compound, case, method, remark, result
a-SiO2 with an OH site density of 4.1 sites/nm², "reaction O-H* + RuO4 → O-RuO3(OH)* at a full inhibitor layer of butylphosphonic acid (bound by BuPO3H2 + OH* → PC4H10O3* + H2O; 3.4 per nm²), less one molecule per cell,, 1.45 nm² cell, gas at 10 Pa", transition-state theory on rev-vdW-DF2//r2SCAN+rVV10, "not checked against measurements; an unconfirmed saddle; one patch of a glass that a learned potential made; the product can fall back, so it assumes a further step that takes 1 s; the slab has a lower form; with estimated vibrations", "log10 of the site-normalized net reaction rate in s⁻¹ at 150 °C, with competing channels neglected -22.3; log10 of the site-normalized net reaction rate in s⁻¹ at 250 °C, with competing channels neglected -20.4; log10 of the site-normalized net reaction rate in s⁻¹ at 350 °C, with competing channels neglected -19.0"
"InGaZnO4 (amorphous, low density, 5.24 g/cm³)", "Ga atom (bonded to 5 O; 3.05 Å from the defect) at interstitial H (charge -1; as a hydroxyl; nearest metals Ga at 2.4 Å, Zn at 2.8 Å, In at 2.9 Å, Ga at 3.0 Å and Ga at 3.2 Å)", r2SCAN meta-GGA, "such values missed their lab check; a learned potential made the glass; it may ionize in a larger cell; metals trap two of the electrons, and in HSE06 such forms are almost never as stable as charge +1; includes a lasting rearrangement of the glass; the sign means little, as η is near 1", ⁷¹Ga quadrupole coupling C_Q (eQV_zz/h) -15.2 MHz; ηQ 1